First-principles data

With r²SCAN, we obtain for Ca2Cu5Zn5 in Pmmm a reflectivity for light of wavelength 450 nm of 54 %, a reflectivity for light of wavelength 550 nm of 79 %, a reflectivity for light of wavelength 633 nm of 84 % and a reflectivity for light of wavelength 650 nm of 84 %.

With r2SCAN+U, we obtain for ZnFeRhO4 in Imma an energy above hull (E_hull) of 0.0 meV atom⁻¹ and a ρ of 6.29 g/cc.

With r2SCAN+U+rVV10, we obtain for Mg2CoCl6 in P-31m a Co NQCC (absolute value) of 88.8 MHz, a highest pure quadrupole resonance frequency of cobalt of 19.0 MHz, a Vzz(Cl) of 3.20 ×10²¹ V/m², a chlorine electric field gradient (EFG) asymmetry parameter of 0.67, a Cl NQCC (absolute value) of 6.32 MHz and a highest pure quadrupole resonance frequency of chlorine of 3.39 MHz.

With r²SCAN, we obtain for MgNi2Sn in Fm-3m a bulk modulus B of 130 GPa.

Calculations on CsKMnF4 in I4mm with r2SCAN+U yield a nearest-neighbour Mn–F distance of 2.08 Å, a nearest-neighbour K–F distance of 2.80 Å and a nearest-neighbour Cs–F distance of 2.83 Å.

With r²SCAN, we obtain for La2NiPt in Amm2 a plasma frequency of 4.92 eV, an rms band velocity at the Fermi level of 5.45 ×10⁵ m/s, a resistivity–mean free path product (ρλ) of 11.5 ×10⁻¹⁶ Ω m², a lowest free-carrier plasma energy of 3.99 eV, a maximum Drude plasma frequency of 5.66 eV and a ρλ product along the best axis of 8.77 ×10⁻¹⁶ Ω m².

Calculations on Au2GeBi in R-3m with r²SCAN yield a Bi NQCC (absolute value) of 49.4 MHz and a highest pure quadrupole resonance frequency of bismuth of 8.24 MHz.

Calculations on Na6BiF12 in P-1, No. 2 with r²SCAN yield a Vzz(Bi) of -11.4 ×10²¹ V/m², a bismuth electric field gradient (EFG) asymmetry parameter of 0.95, a Bi NQCC (absolute value) of 117 MHz and a highest pure quadrupole resonance frequency of bismuth of 17.9 MHz.

With r²SCAN, we obtain for Ca2Au2Al3 in C2/m a plasma frequency of 4.63 eV, an rms band velocity at the Fermi level of 5.79 ×10⁵ m/s, a resistivity–mean free path product (ρλ) of 14.9 ×10⁻¹⁶ Ω m², a lowest free-carrier plasma energy of 3.88 eV, a maximum Drude plasma frequency of 5.19 eV and a ρλ product along the best axis of 13.1 ×10⁻¹⁶ Ω m².

Calculations on C8H16Cl2N4O2 in P2_1, No. 4 with r2SCAN+rVV10 yield a formation energy of -0.27 eV atom⁻¹.

With r²SCAN, we obtain for Tb2AuAl6Si4 in R-3m an ε2 at 0.5 eV excluding the intraband (Drude) term of 18, an ε2 at 0.75 eV excluding the intraband (Drude) term of 20, an ε2 at 1 eV excluding the intraband (Drude) term of 15, an ε2 at 1.25 eV excluding the intraband (Drude) term of 13, an ε2 at 1.5 eV excluding the intraband (Drude) term of 17 and an ε2 at 2 eV excluding the intraband (Drude) term of 21.

With r²SCAN, we obtain for CaAlSi in I4_1md, No. 109 a mean Bader basin volume V_Bader of Ca of 14.5 Å³, a mean Bader basin volume V_Bader of Al of 14.5 Å³ and a mean Bader basin volume V_Bader of Si of 37.1 Å³.

Calculations on Na3Ag3NiF8 in R-3m with r2SCAN+U yield a hole effective mass in the ab plane of 16 m0 and a c-axis hole mass mh,c of 6.9 m0.

Calculations on Ti3TaNi12 in P4/mmm, No. 123 with r²SCAN yield a density of electronic states at εF of 0.69 per eV per atom.

Calculations on Au8InSi2 in C2/m, No. 12 with r²SCAN yield a formation energy of -0.01 eV atom⁻¹.

With r²SCAN, we obtain for Ce2ZrGeN5 in Cmc21 a volume per atom of 13.2 Å³/atom.

Calculations on Zr4FeN2 in Cmcm, No. 63 with r²SCAN yield a per-atom electron population of the occupied Zr(4d) states of 2.8, a zirconium 4d band centre (filled states only, Fermi level at zero) of -2.40 eV, a per-atom electron population of the occupied Fe(3d) states of 6.8, an iron 3d band centre (filled states only, Fermi level at zero) of -2.02 eV, a per-atom electron population of the occupied N(2p) states of 4.1 and a nitrogen 2p band centre (filled states only, Fermi level at zero) of -4.69 eV.

With r²SCAN, we obtain for Ca2InBiN in P4/mmm a volume per atom of 22.8 Å³/atom.

With r²SCAN, we obtain for PbMgCr2O8 in P-3m1 a volume per atom of 14.6 Å³/atom.

With r2SCAN shifted to the HSE06 gap, we obtain for RbCrPuO6 in P2_1, No. 4 a direct-transition absorption onset at α = 1 × 10⁴ cm⁻¹ of 3.10 eV, a calculated E_onset − Eg of 0.04 eV, a direct-transition absorption onset at α = 10 × 10⁴ cm⁻¹ of 3.39 eV, an α at 589 nm (direct transitions only) of 0.00 per μm and an ideal solar cell efficiency for a 0.5 μm thick absorber with direct absorption only of 3.5 %.

Calculations on EuCO3 in Pnma with r²SCAN yield a Vzz(Eu) of 2.64 ×10²¹ V/m², a europium electric field gradient (EFG) asymmetry parameter of 0.14, a Eu NQCC (absolute value) of 57.5 MHz, a highest pure quadrupole resonance frequency of europium of 17.2 MHz, a Vzz(C) of 2.88 ×10²¹ V/m² and a carbon electric field gradient (EFG) asymmetry parameter of 0.02.

With r2SCAN+rVV10, we obtain for C22H28N2NiO10 in P-1, No. 2 a me* of 4.80 m0.

Calculations on TlPO2F2 in Cmcm, No. 63 with r2SCAN+rVV10 yield an effective hole mass parallel to a of 0.88 m0, a hole eff. mass (b direction) of 14 m0 and a c-axis hole mass mh,c of 14 m0.

Calculations on Ba2CaZn6 in P6/mmm, No. 191 with r²SCAN yield a mean Bader charge on barium atoms of 1.17 e, a mean Bader charge on calcium atoms of 1.40 e and a mean Bader charge on zinc atoms of -0.62 e.